Simulation summary

a shorted capacitor of polar (Pca21) Hf0.5Zr0.5O2 (001) between W(110) electrodes, 8 cation planes thick, ordered alloy, bcc W strained to fit the film, abrupt single-domain model, polarization counted from cubic fluorite, with 1/2 O added for each outermost cation at its top interface, polarized toward the top interface
functional: r2SCAN+rVV10
remark: the same calculation in HSE06 missed its lab check
electron injection barrier at the electrode from which the polarization points away: 1.53 eV
electron barrier height for polarization directed toward the interface: 1.41 eV
depth of the valence-band maximum below the electrode Fermi level (P away from the interface): 3.08 eV
hole barrier Φh at the interface with positive bound polarization charge: 3.21 eV

gas-phase reaction Al(C2H5)2(dmap) → Al(C2H5)2 + dmap, dmap: 1-dimethylamino-2-propoxide
functional: a collision-limit estimate on CCSD(T)//PBE0-D3(BJ) with Lindemann falloff
remark: not checked against measurements
upper bound on the rate constant as log10(k/s⁻¹), 300 °C, 100 Pa N2: -32.2

W(110), with half a layer of O in threefold hollows (2×1), etch step HF(g) → F (on 1 W) + H (on 1 O) (HF splitting its H-F bond, starting over W and O), 1.13 nm² cell
functional: r2SCAN+rVV10
remark: not checked against measurements
pre-reaction adsorption energy, negative for a bound state: -0.43 eV
energy of the product relative to the separated reactants: -0.76 eV

NbTe4 in P4/mcc, no. 124, r2SCAN structure
functional: r2SCAN with spin–orbit coupling + Boltzmann transport with a constant mean free path
remark: not checked against measurements; without dispersion, so weakly bound layers or chains may lie too far apart
three-axis-averaged transverse orbital Δρ/ρ(0) at Bℓ = 100 T nm (ℓ the mean free path): 1.2 %
three-axis-averaged transverse orbital Δρ/ρ(0) at Bℓ = 1000 T nm (ℓ the mean free path): 37 %
longitudinal orbital MR (three-axis average, field × mean free path = 100 T nm): 0.69 %
longitudinal orbital MR (three-axis average, field × mean free path = 1000 T nm): 23 %

gaseous Mo(PMe3)2, name: bis(trimethylphosphine)molybdenum
functional: ωB97M-V//ωB97X-D3(BJ)
remark: not checked against measurements; a ground state's spin is unsure; more diffuse functions might bind the anion more; the ion is at best metastable
adiabatic electron affinity: -0.38 eV
anion vertical detachment energy: 0.13 eV

amorphous In-Ga-Zn-O (In:Ga:Zn = 3:1:2), In atom (bonded to 5 O; 2.81 Å from the defect) at interstitial H (charge -1; as a hydroxyl; nearest metals Zn at 2.3 Å, Ga at 2.4 Å, Zn at 2.7 Å, In at 2.8 Å and Ga at 2.8 Å)
functional: r²SCAN
remark: not checked against measurements; a learned potential made the glass; it may ionize in a larger cell; metals trap two of the electrons, and in HSE06 such forms are almost never as stable as charge +1; includes a lasting rearrangement of the glass; without the cell's charged background, about 0.2 eV higher per unit of positive charge; with the core hole its sign may differ
initial-state indium 1s core-electron binding energy minus its mean value in the film without defects: 0.20 eV
defect-induced initial-state shift in the In 1s binding energy of the same atom: 0.10 eV

oxygen atom bound to the bare ruthenium(0001) surface, coverage 0.99 per nm²
functional: r2SCAN+rVV10
adsorption-induced deformation energy of the surface: 0.27 eV
interaction energy (E_int) of the distorted fragments, adsorbate and surface: -6.27 eV
nonlocal dispersion contribution to the adsorption energy: -0.11 eV
adsorption-induced change in zero-point energy: 0.08 eV
maximum adsorbate vibrational wavenumber (harmonic approximation): 517 cm⁻¹

substitutional Ni on the Al site at the Σ5(210)[001] symmetric tilt grain boundary of CsCl-type NiAl, 5.45 solute atoms per nm²
functional: PBEsol + Landauer transport
remark: the same calculation in r2SCAN missed its lab check on pure metals' clean boundaries; may not be converged
excess specific resistance relative to the clean boundary: 0.258 fΩ m²
area-specific resistance: 1.04 fΩ m²
average reflection probability R: 51.5 %
area-normalised Landauer conductance, G/A: 0.4952 ×10¹⁵ S/m²

gas-phase reaction Zr(NEt2)(OMe)3 → ZrH(OMe)3 + EtN=CHMe
functional: PBE0-D3(BJ)
remark: not checked against measurements
ΔH_298K for the reaction: 176.5 kJ/mol
reaction entropy at a temperature of 298 K and a pressure of 1 bar: 177 J/(mol K)

near-interface H_i at the GaN(0001)/Al2O3 interface, 0.8 Å into the GaN from interface 2, the N face, (000-1), of GaN against Al2O3, bonded to 1 N at charge +1, bonded to 3 Al at charge -1
functional: HSE06
remark: one site in one model; the H stays a proton, with its electrons on the stack's own atoms; this method missed its lab check
A_iso(69Ga) of the atom with the highest spin population, q = 0: 2015.1 MHz

monoclinic HfO2, F replacing O, on the 4e site with 3 Hf + 1 O neighbours at a mean 2.19 Å
functional: DD-RSH-CAM
remark: this method missed its lab check
most positive stable charge: 1 e
minimum stable charge state: -1 e

ZnO, complex formed by a native Zn interstitial and S replacing O, charge +2, atom: O with 5 Zn at 2.01 to 2.13 Å, 2.0 Å from the defect
functional: r²SCAN
ground-state Bader charge of O: -1.28 e
defect-induced change in the Bader charge on oxygen: -0.01 e